Calculations on a Cr-on-C substitution (CrC) in 4H-carborundum (P63mc) (4H polytype, quasi-cubic (k) C site, neutral, 2 unpaired electrons, Cr relaxed off the site, like an interstitial beside a vacancy) with DFT-HSE06 (remark: from a small supercell, whose images affect the defect strongly) yield a Cr self-force constant along the softest principal axis of 12.6 eV/Å², a Cr self-force constant in the principal direction of intermediate stiffness of 27.0 eV/Å² and an on-site IFC of Cr (stiffest axis) of 28.1 eV/Å².